Calculated properties

Calculations on a Ga atom (with a share of the trapped electrons; neighbours O at 1.84, 1.90 and 1.91 Å; nearest metal Ga at 2.44 Å; 4.29 Å from the defect) at interstitial H (charge -1; as a hydroxyl; nearest metals Ga at 2.2 Å, Zn at 2.5 Å, Ga at 2.5 Å, Ga at 2.7 Å and Ga at 3.1 Å) in amorphous Ga-Zn oxide (Ga:Zn = 5:1) with LAK ΔSCF on r2SCAN geometries (remark: not checked against measurements; a learned potential made the glass; metals trap two of the electrons; includes a lasting rearrangement of the glass; without the cell's charged background, about 0.2 eV higher per unit of positive charge) yield a gallium 2p core-level binding energy minus its mean value in the film without defects of -1.29 eV.

With r2SCAN ΔSCF, we obtain for a Ga atom (neighbours O at 1.88, 1.93, 1.97, 2.02 and 2.24 Å; nearest metal Ga at 2.70 Å; 3.68 Å from the defect) at an O vacancy (charge +2; the missing O was bonded to 3 Ga; nearest metals Ga at 1.7 Å, Ga at 2.0 Å, Ga at 2.8 Å, Ga at 3.3 Å and Ga at 3.3 Å) in amorphous Ga₂O₃ (remark: not checked against measurements; a learned potential made the glass; includes a lasting rearrangement of the glass; without the cell's charged background, about 0.2 eV higher per unit of positive charge) a gallium 2p core-level binding energy minus its mean value in the film without defects of 0.69 eV.

With HSE06 ΔSCF on r2SCAN geometries, we obtain for a Ga atom (with a share of the trapped electrons; neighbours O at 1.86, 1.88 and 2.05 Å; nearest metal Zn at 2.41 Å; 2.38 Å from the defect) at an O vacancy holding one H (charge -1; as H on metal; the missing O was bonded to 2 Ga and 2 Zn; nearest metals Zn at 1.3 Å, Ga at 1.9 Å, Ga at 2.4 Å, Zn at 2.5 Å and Zn at 2.9 Å) in amorphous In-Ga-Zn oxide (In:Ga:Zn = 1:1:4) (remark: not checked against measurements; a learned potential made the glass; metals trap two of the electrons, and in HSE06 such forms are almost never as stable as charge +1; without the cell's charged background, about 0.2 eV higher per unit of positive charge) a gallium 2p core-level binding energy minus its mean value in the film without defects of -0.47 eV.

Calculations on a Ga atom (with a share of the trapped electrons; neighbours O at 1.88, 1.92 and 1.93 Å; nearest metal Zn at 2.51 Å; 1.66 Å from the defect) at an O vacancy holding one H (charge -1; as H on metal; the missing O was bonded to 1 In, 1 Ga and 2 Zn; nearest metals Zn at 1.5 Å, Ga at 1.7 Å, Zn at 2.0 Å, In at 2.6 Å and Ga at 3.5 Å) in amorphous indium gallium zinc oxide with an atomic ratio of In:Ga:Zn = 1:3:6 with LAK ΔSCF on r2SCAN geometries (remark: not checked against measurements; a learned potential made the glass; metals trap two of the electrons, and in HSE06 such forms are almost never as stable as charge +1; without the cell's charged background, about 0.2 eV higher per unit of positive charge) yield a gallium 2p core-level binding energy minus its mean value in the film without defects of -0.45 eV.

With LAK ΔSCF on r2SCAN geometries, we obtain for a Ga atom (with a share of the trapped electrons; neighbours O at 1.91, 1.92 and 2.05 Å; nearest metal Zn at 2.42 Å; 4.29 Å from the defect) at interstitial H (charge -1; as a hydroxyl; nearest metals Zn at 2.4 Å, Zn at 2.5 Å, Ga at 2.6 Å, Ga at 2.7 Å and Zn at 2.7 Å) in a-GaZnO (Ga:Zn = 1:1) (remark: not checked against measurements; a learned potential made the glass; metals trap two of the electrons; includes a lasting rearrangement of the glass; without the cell's charged background, about 0.2 eV higher per unit of positive charge) a gallium 2p core-level binding energy minus its mean value in the film without defects of -0.54 eV.

Calculations on a Ga atom (neighbours O at 1.75, 1.77 and 1.78 Å; nearest metal Ga at 3.07 Å; 2.72 Å from the defect) at an O vacancy (charge +2; the missing O was bonded to 1 Ga and 2 Zn; nearest metals Zn at 2.2 Å, Ga at 2.7 Å, Zn at 2.8 Å, Zn at 3.0 Å and Ga at 3.5 Å) in amorphous InGaZnO4 (cooled at 3 K/ps) with LAK ΔSCF on r2SCAN geometries (remark: not checked against measurements; a learned potential made the glass; includes a lasting rearrangement of the glass; without the cell's charged background, about 0.2 eV higher per unit of positive charge) yield a gallium 2p core-level binding energy minus its mean value in the film without defects of 1.04 eV.

With r2SCAN ΔSCF on HSE06 geometries, we obtain for a Ga atom (bonded to 1 H at 1.54 Å and 3 N at 1.96 to 2.01 Å; bonded to the added H; 0.6 Å into the GaN from the interface at the Ga face (0001) of GaN) at an O vacancy with added H (charge -1; 0.9 Å into the amorphous SiO2 from the interface at the Ga face (0001) of GaN) in a stack of SiO2 on the polar faces of GaN (remark: atoms' shifts narrowly missed their lab check; one small model of the interface; atoms move off their sites) a ΔBE (Ga 2p, same atom, with defect minus without) of -1.57 eV.

Calculations on a Ga atom (bonded to 4 O at 1.82 to 1.90 Å; 3.4 Å from the defect's centre; 1.2 Å into the amorphous InGaZnO4 from the interface) at an O vacancy with added H (charge +3; 0.4 Å into the amorphous InGaZnO4 from the interface) in a stack of Al₂O₃ on InGaZnO₄ (both amorphous) with r2SCAN ΔSCF on HSE06 geometries (remark: atoms' shifts narrowly missed their lab check; one small model of the interface; includes a wider rearrangement of the stack; an unsure alignment; atoms move off their sites; the passivant doesn't stay bonded at the defect) yield a Ga 2p CLS vs. mean BE inside defect-free a-InGaZnO₄ of 1.00 eV.

With r2SCAN ΔSCF, we obtain for a Ga atom (neighbours O at 1.87, 1.96, 2.03 and 2.04 Å; H at 1.58 Å; nearest metal Zn at 2.93 Å; 1.58 Å from the defect) at an O vacancy holding two H (charge +2; as one H on metal and a hydroxyl; the missing O was bonded to 1 In and 2 Ga; nearest metals Ga at 1.9 Å, Ga at 2.2 Å, In at 2.8 Å, In at 3.4 Å and In at 3.5 Å) in amorphous indium gallium zinc oxide with an atomic ratio of In:Ga:Zn = 3:1:1 (remark: not checked against measurements; a learned potential made the glass; without the cell's charged background, about 0.2 eV higher per unit of positive charge) a gallium 2p core-level binding energy minus its mean value in the film without defects of -0.28 eV.

Calculations on a Ga atom (neighbours O at 1.82, 1.85, 1.86 and 1.86 Å; nearest metal Ga at 2.94 Å; 3.04 Å from the defect) at interstitial H (charge +1; as a hydroxyl; nearest metals Zn at 2.4 Å, Zn at 2.5 Å, Ga at 2.6 Å, Zn at 2.7 Å and Ga at 3.0 Å) in a-GaZnO (Ga:Zn = 2:1) with LAK ΔSCF on r2SCAN geometries (remark: not checked against measurements; a learned potential made the glass; includes a lasting rearrangement of the glass; without the cell's charged background, about 0.2 eV higher per unit of positive charge) yield a gallium 2p core-level binding energy minus its mean value in the film without defects of -0.24 eV.

With LAK ΔSCF on r2SCAN geometries, we obtain for a Ga atom (with a share of the trapped electrons; neighbours O at 1.91, 1.92 and 2.09 Å; nearest metal In at 2.82 Å; 2.26 Å from the defect) at an O vacancy holding one H (charge -1; as H on metal; the missing O was bonded to 1 In, 1 Ga and 1 Zn; nearest metals In at 1.8 Å, Zn at 2.1 Å, Ga at 2.3 Å, In at 3.2 Å and In at 3.3 Å) in amorphous indium gallium zinc oxide with an atomic ratio of In:Ga:Zn = 2:3:1 (remark: not checked against measurements; a learned potential made the glass; it may ionize in a larger cell; metals trap two of the electrons, and in HSE06 such forms are almost never as stable as charge +1; includes a lasting rearrangement of the glass; without the cell's charged background, about 0.2 eV higher per unit of positive charge) a gallium 2p core-level binding energy minus its mean value in the film without defects of -0.48 eV.

With HSE06 ΔSCF on r2SCAN geometries, we obtain for a Ga atom (neighbours O at 1.84, 1.92, 1.96 and 2.21 Å; H at 1.58 Å; nearest metal Ga at 3.14 Å; 1.58 Å from the defect) at an O vacancy holding two H (charge 0; as two H on metals; the missing O was bonded to 2 In and 1 Ga; nearest metals Ga at 1.9 Å, Ga at 2.7 Å, In at 2.9 Å, Ga at 3.2 Å and In at 3.3 Å) in a-InGaO (In:Ga = 1:2) (remark: not checked against measurements; a learned potential made the glass) a gallium 2p core-level binding energy minus its mean value in the film without defects of -0.80 eV.

Calculations on a Ga atom (neighbours O at 1.86, 1.87 and 1.90 Å; H at 1.57 Å; nearest metal Zn at 2.99 Å; 1.57 Å from the defect) at an O vacancy holding two H (charge +2; as one H on metal and a hydroxyl; the missing O was bonded to 2 Ga and 1 Zn; nearest metals Ga at 1.6 Å, Zn at 2.7 Å, Ga at 2.8 Å, Ga at 2.8 Å and Ga at 3.1 Å) in amorphous indium gallium zinc oxide with an atomic ratio of In:Ga:Zn = 1:2:1 with LAK ΔSCF on r2SCAN geometries (remark: not checked against measurements; a learned potential made the glass; without the cell's charged background, about 0.2 eV higher per unit of positive charge) yield a gallium 2p core-level binding energy minus its mean value in the film without defects of 0.15 eV.

Calculations on the S_As–Si_As pair in GaAs (charge 0, atom: Ga with 1 Si at 2.37 Å, 2 As at 2.46 Å and 1 S at 2.54 Å, 2.4 Å from the defect) with r2SCAN ΔSCF (remark: such values missed their lab check, which had only other elements; one k-point can split like atoms by about 0.3 eV) yield a Ga 2p BE shift vs. pristine crystal of 0.02 eV, an initial-state contribution to the Ga 2p core-level shift relative to the perfect crystal of -0.01 eV and a final-state contribution to the Ga 2p core-level shift relative to the perfect crystal of 0.03 eV.

Calculations on the Cd_Ga–Te_P pair in GaP (charge 0, atom: Ga with 3 P at 2.33 to 2.34 Å and 1 Te at 2.60 Å, 2.6 Å from the defect) with HSE06 ΔSCF on r2SCAN geometries (remark: such values missed their lab check, which had only other elements; one k-point can split like atoms by about 0.3 eV) yield a Ga 2p BE shift vs. pristine crystal of 0.23 eV.

With LAK ΔSCF on r2SCAN geometries, we obtain for a Ga atom (with a share of the trapped electrons; neighbours O at 1.85, 1.91 and 1.98 Å; nearest metal Ga at 2.44 Å; 4.99 Å from the defect) at interstitial H (charge -1; as a hydroxyl; nearest metals Ga at 2.6 Å, Ga at 2.6 Å, Ga at 2.7 Å, Ga at 2.8 Å and Ga at 3.0 Å) in a-InGaO (In:Ga = 1:5) (remark: not checked against measurements; a learned potential made the glass; metals trap two of the electrons, and in HSE06 such forms are almost never as stable as charge +1; includes a lasting rearrangement of the glass; without the cell's charged background, about 0.2 eV higher per unit of positive charge) a gallium 2p core-level binding energy minus its mean value in the film without defects of -0.06 eV.

With HSE06 ΔSCF, we obtain for a Ga atom (bonded to 3 N at 1.97 to 2.08 Å and 1 Ga at 2.66 Å; 1.8 Å from the defect's centre; 6.1 Å into the GaN from the interface at the Ga face (0001) of GaN) at an N vacancy (charge -1; 6.2 Å into the GaN from the interface at the N face (000-1) of GaN) in a stack of Al₀.₂₅Ga₀.₇₅N coherently grown on (0001)-oriented GaN (remark: atoms' shifts narrowly missed their lab check; one small model of the interface; the alloy is an ordered stand-in) a ΔBE(Ga 2p) vs. the interior average of defect-free GaN of -0.87 eV.

With r2SCAN ΔSCF, we obtain for a Ga atom (neighbours O at 1.91, 1.94, 1.97, 1.97 and 1.99 Å; nearest metal Zn at 3.00 Å) in amorphous In-Ga-Zn oxide (In:Ga:Zn = 4:1:1) (defect-free, quenched sample 5) (remark: not checked against measurements; a learned potential made the glass) a gallium 2p core-level binding energy minus its mean value in the film without defects of 0.18 eV.

Calculations on a Ga atom (neighbours O at 1.83, 1.87 and 1.96 Å; H at 1.53 Å; nearest metal In at 3.04 Å; 1.53 Å from the defect) at an O vacancy holding two H (charge 0; as two H on metals; the missing O was bonded to 2 In and 2 Ga; nearest metals Ga at 1.8 Å, In at 2.3 Å, Ga at 2.5 Å, In at 2.6 Å and Ga at 3.5 Å) in a-InGaO (In:Ga = 3:1) with r2SCAN ΔSCF (remark: not checked against measurements; a learned potential made the glass) yield a gallium 2p core-level binding energy minus its mean value in the film without defects of -0.34 eV.

Calculations on the Al_Ga–Nᵢ pair in GaN (charge +3, atom: Ga with 4 N at 1.87 to 2.34 Å, 2.8 Å from the defect) with r2SCAN ΔSCF (remark: such values missed their lab check, which had only other elements) yield a Ga 2p BE shift vs. pristine crystal of 1.88 eV, an initial-state contribution to the Ga 2p core-level shift relative to the perfect crystal of 1.98 eV and a final-state contribution to the Ga 2p core-level shift relative to the perfect crystal of -0.10 eV.

With r2SCAN ΔSCF, we obtain for the Ga_Al–Zn_Al pair in corundum (Al₂O₃) (charge -1, atom: Ga with 6 O at 1.87 to 2.11 Å, part of the defect) (remark: such values missed their lab check, which had only other elements) a Ga 2p core-level shift with respect to Ga_Al in the 0 charge state of -0.51 eV, an initial-state Ga 2p binding-energy shift with respect to the Ga_Al defect with charge 0 of -0.52 eV and a final-state component of the Ga 2p CLS (vs. Ga_Al with q = 0) of 0.01 eV.

Calculations on a Ga atom (with a share of the trapped electrons; neighbours O at 1.89, 1.90 and 1.93 Å; nearest metal Zn at 2.53 Å; 1.65 Å from the defect) at an O vacancy (charge 0; the missing O was bonded to 1 In, 1 Ga and 1 Zn; nearest metals Zn at 1.5 Å, Ga at 1.7 Å, In at 2.5 Å, In at 3.1 Å and Ga at 3.4 Å) in amorphous indium gallium zinc oxide with an atomic ratio of In:Ga:Zn = 3:2:1 with r2SCAN ΔSCF (remark: not checked against measurements; a learned potential made the glass) yield a gallium 2p core-level binding energy minus its mean value in the film without defects of -0.50 eV.

Calculations on a Ga atom (with a share of the trapped electrons; neighbours O at 1.86, 1.88 and 1.89 Å; nearest metal In at 2.86 Å; 1.56 Å from the defect) at an O vacancy (charge 0; the missing O was bonded to 2 In and 1 Ga; nearest metals Ga at 1.6 Å, In at 1.9 Å, In at 2.6 Å, Ga at 3.1 Å and In at 3.6 Å) in a-InGaO (In:Ga = 2:1) with HSE06 ΔSCF on r2SCAN geometries (remark: not checked against measurements; a learned potential made the glass) yield a gallium 2p core-level binding energy minus its mean value in the film without defects of -0.56 eV.